Calculated properties

When NaBaTbCl₆ [P-31c] is calculated with r2SCAN+rVV10, the effective mass of electrons in the (001) plane is 2.8 m0 and the conduction-band effective mass along c is 4.2 m0.
We ran r2SCAN+rVV10 on NaAg₂ThCl₈ [P2/m] and found that its m_e* along b is 4.9 m0 and its electron effective mass along an axis tilted 20 degrees from [101] is 16 m0.
When CuZn₂Ta₂O₈ [C2/c] is calculated with DFT (r2SCAN), the electron effective mass along a direction 4° from [001] is 2.0 m0, the m_e* along b is 3.5 m0 and the effective mass of electrons at an angle of 4° to the normal of the (100) plane is 9.5 m0.
When Cs2Zr(BO3)2 [R-3m] is calculated with r2SCAN+rVV10, the effective mass of electrons in the (001) plane is 0.84 m0 and the conduction-band effective mass along c is 2.0 m0.
When Ac₂HfP₂N₆ [R-3m] is calculated with DFT (r2SCAN), the effective mass of electrons in the (001) plane is 1.0 m0 and the conduction-band effective mass along c is 0.42 m0.
When CuZnPdF₆ [P-31c] is calculated with DFT (r2SCAN), the effective mass of electrons in the (001) plane is 6.9 m0 and the conduction-band effective mass along c is 5.8 m0.
We ran DFT (r2SCAN) on LaGdHf₂O₇ [Imma] and found that its m_e* along b is 7.6 m0, its conduction-band effective mass along c is 12 m0 and its effective electron mass in the a direction is 17 m0.
We ran r2SCAN+rVV10 on C₁₆H₁₃BrO₂S [P-1] and found that its electron effective mass along an axis tilted 3 degrees from [01−1] is 1.4 m0, its electron effective mass at 8° from the a axis is 10 m0 and its electron effective mass along an axis tilted 27 degrees from [1−1−1] is 31 m0.
We ran r2SCAN+rVV10 on YO(NO₃) [Pcca] and found that its conduction-band effective mass along c is 8.8 m0 and its effective electron mass in the a direction is 9.8 m0.
We ran DFT (r2SCAN) on Ca3TeO4Br2 [Amm2] and found that its m_e* along b is 0.64 m0, its effective electron mass in the a direction is 0.69 m0 and its conduction-band effective mass along c is 4.5 m0.
When K₃(O₂)₂Cl [Immm] is calculated with DFT (r2SCAN), the effective electron mass in the a direction is 4.3 m0 and the m_e* along b is 15 m0.
We ran r2SCAN+rVV10 on Ca(N₂H₄)₂(BH₄)₂ [C2/m] and found that its electron effective mass along an axis tilted 13 degrees from [10−1] is 0.50 m0, its electron effective mass along an axis tilted 29 degrees from [101] is 1.1 m0 and its m_e* along b is 1.9 m0.
When Rb₂AuBr₂Cl₂ [P-1] is calculated with r2SCAN+rVV10, the electron effective mass along an axis tilted 12 degrees from [011] is 4.0 m0 and the electron effective mass along an axis tilted 12 degrees from [101] is 12 m0.
We ran DFT (r2SCAN) on KSn [I4₁/acd] and found that its effective mass of electrons in the (001) plane is 0.44 m0 and its conduction-band effective mass along c is 0.83 m0.
When RbCu₂(SO₄)₂(OH)·H₂O [Cm] is calculated with DFT (r2SCAN), the m_e* along b is 17 m0.
We ran DFT (r2SCAN) on Cs₃MgF₅ [I4/mcm] and found that its effective mass of electrons in the (001) plane is 0.51 m0 and its conduction-band effective mass along c is 0.45 m0.
When Ba3SrTa2O9 [P63/mmc] is calculated with DFT (r2SCAN), the effective mass of electrons in the (001) plane is 1.6 m0 and the conduction-band effective mass along c is 1.7 m0.
When NaVP₂Se₆ [C2] is calculated with r2SCAN+rVV10, the effective mass of electrons at an angle of 5° to the normal of the (100) plane is 1.5 m0, the electron effective mass along a direction 5° from [001] is 3.3 m0 and the m_e* along b is 10 m0.
When Ra(OH)Cl·2H2O [P4/nmm] is calculated with r2SCAN+rVV10, the effective mass of electrons in the (001) plane is 0.37 m0 and the conduction-band effective mass along c is 0.42 m0.
When Li5MoO5 [C2/m] is calculated with r2SCAN+U, the m_e* along b is 0.81 m0 and the conduction-band effective mass at 27° from the normal to the (001) plane is 1.0 m0.
When MgFeAs2O7 [P21/c] is calculated with r2SCAN+U, the conduction-band effective mass at 12° from the normal to the (001) plane is 0.41 m0, the electron effective mass at 12° from the a axis is 0.43 m0 and the m_e* along b is 0.47 m0.
When LiIn₂PaSe₄ [P2/m] is calculated with r2SCAN+rVV10, the electron effective mass along an axis tilted 5 degrees from [101] is 2.1 m0, the m_e* along b is 3.6 m0 and the electron effective mass along an axis tilted 15 degrees from [10−1] is 9.7 m0.
When CsTlSe [P4/nmm] is calculated with r2SCAN+rVV10, the effective mass of electrons in the (001) plane is 0.75 m0 and the conduction-band effective mass along c is 0.31 m0.
When BiS₂ [C2/m] is calculated with r2SCAN+rVV10, the m_e* along b is 0.32 m0, the effective mass of electrons at an angle of 7° to the normal of the (100) plane is 0.45 m0 and the electron effective mass along a direction 7° from [001] is 1.4 m0.